PBEsol run on LaPt2Ge in Cmcm (remark: without LO-TO splitting) finished: highest-frequency Γ mode without LO–TO splitting = 250 1/cm
Stillinger-Weber (force field) run on Zn3S2Te in P63mc (remark: without LO-TO splitting) finished: highest-frequency Γ mode without LO–TO splitting = 445 1/cm
PET-OMat-S (machine-learned potential) run on HgZn2S3 in P21 (remark: without LO-TO splitting) finished: highest-frequency Γ mode without LO–TO splitting = 311 1/cm
MEAM (force field) run on Nb2Fe in I4/mmm (remark: without LO-TO splitting) finished: highest-frequency Γ mode without LO–TO splitting = 232 1/cm
MACE-MPA-0 (machine-learned potential) run on Ru2CuAl3 in Cmmm (remark: without LO-TO splitting) finished: highest-frequency Γ mode without LO–TO splitting = 374 1/cm
PBEsol run on Rb2PoBr6 in Fm-3m (remark: without LO-TO splitting) finished: highest-frequency Γ mode without LO–TO splitting = 179 1/cm
PBEsol run on Cu3Al4 in R3m (remark: without LO-TO splitting) finished: highest-frequency Γ mode without LO–TO splitting = 313 1/cm
PBEsol run on MgLaIr2Ge2 in P-3m1 (remark: without LO-TO splitting) finished: highest-frequency Γ mode without LO–TO splitting = 282 1/cm
r2SCAN+D3(BJ) run on CuAsO2 in P-1 (remark: without LO-TO splitting) finished: highest-frequency Γ mode without LO–TO splitting = 759 1/cm
PBEsol run on Ti2VO4 in Fdd2 (remark: without LO-TO splitting) finished: highest-frequency Γ mode without LO–TO splitting = 566 1/cm
PBEsol run on CoRuP2 in P21/m (remark: without LO-TO splitting) finished: highest-frequency Γ mode without LO–TO splitting = 438 1/cm
MACE-MPA-0 (machine-learned potential) run on Ni2PtF8 in C2/m (remark: not the ground state; without LO-TO splitting) finished: highest-frequency Γ mode without LO–TO splitting = 612 1/cm
PET-OMat-S (machine-learned potential) run on MgYSc4 in P4/mmm (remark: without LO-TO splitting) finished: highest-frequency Γ mode without LO–TO splitting = 230 1/cm
PBEsol run on ScZrNi2 in Fm-3m (remark: without LO-TO splitting) finished: highest-frequency Γ mode without LO–TO splitting = 241 1/cm
PBEsol run on InAu3Sn in Pmmn (remark: without LO-TO splitting) finished: highest-frequency Γ mode without LO–TO splitting = 170 1/cm
SevenNet-l3i5 (machine-learned potential) run on LaHfSbO6 in P312 (remark: without LO-TO splitting) finished: highest-frequency Γ mode without LO–TO splitting = 627 1/cm
SevenNet-l3i5 (machine-learned potential) run on BaNiZnAs2 in I-4m2 (remark: without LO-TO splitting) finished: highest-frequency Γ mode without LO–TO splitting = 188 1/cm
PET-OMat-S (machine-learned potential) run on InAl2NAs2 in P3m1 (remark: without LO-TO splitting) finished: highest-frequency Γ mode without LO–TO splitting = 665 1/cm
PET-OMAD-S (machine-learned potential) run on AgCuIn2Se4 in I-42m (remark: without LO-TO splitting) finished: highest-frequency Γ mode without LO–TO splitting = 207 1/cm
PET-OMat-S (machine-learned potential) run on LaHfAs2 in R-3m (remark: without LO-TO splitting) finished: highest-frequency Γ mode without LO–TO splitting = 204 1/cm
PBEsol run on Ta2IrAl3 in P63/mmc (remark: without LO-TO splitting) finished: highest-frequency Γ mode without LO–TO splitting = 545 1/cm
LDA run on GeSeTe in Pmm2 (remark: without LO-TO splitting) finished: highest-frequency Γ mode without LO–TO splitting = 290 1/cm
SevenNet-l3i5 (machine-learned potential) run on IrPTe in P21/c (remark: without LO-TO splitting) finished: highest-frequency Γ mode without LO–TO splitting = 453 1/cm
PBEsol run on Hf2CrRh in P4/mmm (remark: without LO-TO splitting) finished: highest-frequency Γ mode without LO–TO splitting = 244 1/cm